Computed values

Formula, Space group, System, Theory, Remark, Result
"CoSi2(111) (bare, Si-Co-Si termination)", -, "C atom (bonded to H, 2 C and Pt; one of 3 alike) of intact adsorbed Pt(MeCp)Me3, coverage = 0.91/nm2", r2SCAN on r2SCAN+rVV10 geometries, -, "ground-state Bader charge of C -0.13 e; QTAIM charge of C in the presence of the core hole, including the hole's charge -1.23 e; Bader electrons gained by the adsorbate upon core-hole creation (overestimates the charge transfer) 0.65; range (max − min) of C 1s shifts over like atoms in the initial-state approximation 0.23 eV"
"layered hexagonal phase of Al0.67Sc0.33N with a gallium cation fraction of 8.33%, constrained to stay flat", -, "lattice-matched in plane to wurtzite (0001), biaxially strained by -1%, one SQS supercell (Al28Sc16Ga4N48)", PBEsol, not checked against measurements, "energy difference from the wurtzite film, E − E_film(wurtzite) 272.9 meV per formula unit"
gas-phase reaction SiH3OCH(CH3)2 → SiHOCH(CH3)2 + H2, -, -, RPBE//PBE0-D3(BJ), not checked against measurements, molar reaction enthalpy at 298 K 152.8 kJ mol⁻¹
wurtzite GaN co-doped with Mg (16.7% of cation sites) and Ti (16.7% of cation sites), -, "(0001) film, -2% biaxial strain, one Ga32Mg8Ti8N48 SQS", LDA, the same calculation in r2SCAN+rVV10 missed its lab check, ε∞ perpendicular to c 6.16; ε∞ parallel to c 6.49
clean TiN(100), -, "octylphosphonic acid adsorbed, slab cell with a surface area of 1.78 nm²", r2SCAN+rVV10, crowded by its periodic images; the adsorbed molecule has all but reacted, shortest distance from the molecule's P to the surface's N 1.66 angstrom; shortest distance from the molecule's O to the surface's Ti 2.10 angstrom; shortest distance from the molecule's H to the surface's N 2.38 angstrom; maximum fractional increase in the molecule's P-O bond length upon adsorption 16 %; Bader net charge of the adsorbate -0.10 e
"substrate-free Hf0.5Zr0.5O2 film 3 cation layers thick, cut parallel to the (011) plane of the monoclinic P21/c crystal", -, "alternating Hf and Zr planes, bare surfaces", one-shot HSE06 on r2SCAN+rVV10 orbitals and geometries, not checked against measurements; the k-mesh can miss a band edge, surface ionization potential on the side where the vacuum level lies higher 8.00 eV; ionisation potential referenced to the lower of the two faces' vacuum levels 7.26 eV; E_vac − E_CBM at the surface with the higher vacuum level 3.04 eV; χ (surface with lower E_vac) 2.29 eV; calculated Eg (counting any surface states) 5.0 eV
low-density a-InGaZnO4 model with ρ = 5.53 g·cm⁻³, -, "Ga atom (bonded to 4 O; 3.93 Å from the defect) at interstitial H (charge +1; as a hydroxyl; nearest metals Zn at 2.4 Å, Ga at 2.6 Å, Ga at 2.6 Å, In at 3.1 Å and Zn at 3.2 Å)", LAK on r2SCAN geometries, such values missed their lab check; a learned potential made the glass, NQCC C_Q for Ga-71 -16.0 MHz
wurtzite AlN co-doped with Zn (16.7% of cation sites) and Ge (16.7% of cation sites), -, "0 GPa, Al32Zn8Ge8N48 quasirandom supercell, single configuration", r2SCAN+rVV10, -, mean Bader charge on Al atoms 2.50 e; mean Bader charge on Zn atoms 1.11 e; mean Bader charge on Ge atoms 2.07 e; mean Bader charge on N atoms -2.20 e
pristine molybdenum (110) substrate, -, "Cl atom (bonded to Si, and to Mo of the surface) of intact adsorbed SiMe3Cl, coverage = 0.89/nm2", RPBE ΔSCF on r2SCAN+rVV10 geometries, "not checked against measurements; at best metastable, as a reacted form is lower", "core-level Cl 2p3/2 binding-energy shift (relative to Cl bonded to Si in gaseous SiMe3Cl, after adding the adsorbate-free surface's work function) -0.76 eV"
clean Si0.5Ge0.5(001)-2×1, -, "band of the antisymmetric Ge-H stretch of GeH3 bonded to Si (one mode per cell) at the reacting site after the step GeH4(g) → GeH3* + H* (at the two atoms of one dimer (bare Si and bare Si)), A_cell = 2.5 nm²", rev-vdW-DF2, the product may have lower forms, ω_harm 2064 cm⁻¹
Pd_6 cluster on monolayer WSe2, -, unreacted with the surface, HSE06+D3(BJ)//r2SCAN+rVV10, the same calculation in r2SCAN+rVV10 missed its lab check; the program warned about an electronic state, energy of the heaped or upright form less the flat-lying form 0.43 eV
baddeleyite (ZrO2), -, "F-H pair (F_i–H_i), spin-1/2 center with charge +1 and roughly C1 symmetry", PBEsol on HSE06 geometries, -, spin population summed over all F atoms 0.09 electrons; spin population summed over all H atoms 0.00 electrons; spin population summed over all O atoms 0.92 electrons; spin population summed over all Zr atoms -0.01 electrons
amorphous HfO2 with 6.7 OH per nm², -, "reaction O-H* + HfCl4 → O-HfCl3* + HCl at a full inhibitor layer of ethanethiol (bound by EtSH + OH* → C2H5S* + H2O; 3.3 per nm²), 1.19 nm² cell, gas at 10 Pa", transition-state theory on HSE06-D3(BJ)//r2SCAN+rVV10, "not checked against measurements; from a constrained structure, not a true saddle; one patch of a glass that a learned potential made; the separated products may be too high; with estimated vibrations", "log10 of the net turnover frequency in s⁻¹ at 150 °C, neglecting competing reactions 4.1; log10 of the net turnover frequency in s⁻¹ at 250 °C, neglecting competing reactions 4.1; log10 of the net turnover frequency in s⁻¹ at 350 °C, neglecting competing reactions 4.1"
dysprosium-doped tetragonal HfO2 (space group P42/nmc) with Dy on 6.25% of its cation sites and compensating vacancies on 1.56% of its O sites, -, "0 GPa, Hf30Dy2O63 quasirandom supercell, single configuration", r2SCAN+rVV10, -, mean Bader charge on Dy atoms 2.22 e; mean Bader charge on Hf atoms 2.74 e; mean Bader charge on O atoms -1.37 e
TiAl3, "I4/mmm, no. 139", Pd replacing Ti, PBEsol on r2SCAN geometries, not checked against measurements, heat of solution of palladium (references: bulk Pd and bulk Ti) 0.31 eV
an isolated pair of neutral O and Hf atoms, -, "lowest electronic state found, the interaction energy over the bare nuclei's repulsion", scalar-relativistic r2SCAN, not checked against measurements, Coulomb screening function at an internuclear distance of 0.2 Å 0.219; Coulomb screening function at an internuclear distance of 0.25 Å 0.167; Coulomb screening function at an internuclear distance of 0.3 Å 0.130; Coulomb screening function at an internuclear distance of 0.35 Å 0.101; Coulomb screening function at an internuclear distance of 0.4 Å 0.0794; Coulomb screening function at an internuclear distance of 0.45 Å 0.0631